First-principles data

1. β-Sn (100) surface [I41/amd], 8.9 Å slab: SevenNet-l3i5 (machine-learned potential) E_surf 0.3 J/m² [observed: Sn (I41/amd): mean surface energy 0.68 J/m² (solid at melting point)]
2. orthorhombic TiO2 (001) surface [Pnma], 18.1 Å slab: GGA-PBE E_surf 0.7 J/m² [observed: TiO2 (rutile, P42/mnm): mean surface energy 2.2 J/m² (calorimetry)]
3. dhcp Al (10-10) surface [P63/mmc], 7.4 Å slab: GGA-PBE E_surf 0.8 J/m² [observed: Al (fcc, Fm-3m): mean surface energy 1.1 J/m²]
4. monoclinic GaCa4LiAs4 (010) surface [Cm], 6.4 Å slab: PBE+D3(BJ) (remark: doubtful: it includes the strain energy of another functional's geometry) E_surf 1.0 J/m²
5. tetragonal ordered Mg0.5Zn0.5O (110) surface [P4/mmm], 17.0 Å slab: r²SCAN E_surf 0.9 J/m²
6. KFe2As2 [I4/mmm], (101) surface, 7.1 Å film: PET-OMat-S (machine-learned potential) E_surf 0.8 J/m²
7. MgCd3Te4 [R3m], (11-20) surface, 4.6 Å film: r²SCAN (remark: doubtful: it includes the strain energy of another functional's geometry) E_surf 0.3 J/m²
8. rock-salt LiCl (110) surface, 10.7 Å slab: SevenNet-0 (machine-learned potential) E_surf 0.3 J/m²
9. In2CTe [R3m], (11-20) surface, 5.9 Å film: GGA-PBEsol E_surf 0.6 J/m²
10. tetragonal LiNaAsPN4 (100) surface [I-4], 7.4 Å slab: GGA-PBEsol E_surf 2.0 J/m²
11. monoclinic Al8Co3 (100) surface [C2/m], 12.1 Å slab: GGA-PBEsol (remark: doubtful: it includes the strain energy of another functional's geometry) E_surf 1.2 J/m²
12. Pt2InAs [Pmn21], (100) surface, 7.4 Å film: r²SCAN+rVV10 (remark: doubtful: it includes the strain energy of another functional's geometry) E_surf 1.3 J/m²
13. hexagonal WP (11-20) surface [P-6m2], 4.8 Å slab: revPBE (remark: doubtful: it includes the strain energy of another functional's geometry) E_surf 2.1 J/m²
14. orthorhombic Mo2C (001) surface [Pbcn], 7.8 Å slab: PET-MAD-S 1.6 (machine-learned potential) E_surf 3.2 J/m²
15. CsCl-type AgLi (110) surface, 13.5 Å slab: revPBE (remark: doubtful: it includes the strain energy of another functional's geometry) E_surf 0.5 J/m²
16. trigonal Sn3SeTe2 (10-10) surface [P-3m1], 3.8 Å slab: GGA-PBEsol E_surf 0.5 J/m²
17. trigonal ordered ZnSe0.5Te0.5 (11-20) surface [P3m1], 8.2 Å slab: PW91 E_surf 0.2 J/m²
18. orthorhombic SrI2 (100) surface [Pnma], 6.3 Å slab: PBE+D4 E_surf 0.2 J/m²
19. Cd5S3SeTe [R3m], (11-20) surface, 6.4 Å film: GGA-PBE (remark: doubtful: it includes the strain energy of another functional's geometry) E_surf 0.3 J/m²
20. orthorhombic TiSiO4 (100) surface [Cmmm], 15.6 Å slab: MACE-MPA-0 (machine-learned potential) E_surf 0.6 J/m²
21. orthorhombic CdAs (010) surface [Pbca], 7.8 Å slab: PBE+D3 (remark: doubtful: it includes the strain energy of another functional's geometry) E_surf 0.7 J/m²
22. cubic MgTe (001) surface [Fm-3m], 11.9 Å slab: GGA-PBE E_surf 0.2 J/m²
23. rhombohedral ordered Ga0.5Al0.5 (10-10) surface [R-3m], 8.3 Å slab: RPBE (remark: doubtful: it includes the strain energy of another functional's geometry) E_surf 0.5 J/m²
24. AgTlSe [Pnma], (010) surface, 7.0 Å film: PET-OMAD-S (machine-learned potential) E_surf 0.3 J/m²